Calculated properties

O$_{3}$ on the clean Ta-terminated (0001) surface of θ-TaN (coverage 1.12 per nm², reacted: split into 3 × O (on Ta), 2 O-O bonds opened) was studied in rev-vdW-DF2 (remark: the surface is metastable, as it has a lower form), where its shortest interfacial O-Ta bond, adsorbate O to substrate Ta equals 2.01 Å. H$_{2}$O(ads) on clean Ta(110) (coverage 0.81 × 10¹⁴ cm⁻², molecular state) was studied in r²SCAN+rVV10 (remark: at best metastable, as a reacted form is lower in r2SCAN+rVV10), where its shortest interfacial O-Ta bond, adsorbate O to substrate Ta equals 2.41 Å and its largest change in d(O–H) from the free to the adsorbed molecule equals 0.013 Å. Within RPBE, H$_{2}$O adsorbed on a bare TaC(100) slab (coverage 0.78 × 10¹⁴ cm⁻², molecular state) is found to have a shortest interfacial O-Ta bond, adsorbate O to substrate Ta of 2.46 Å.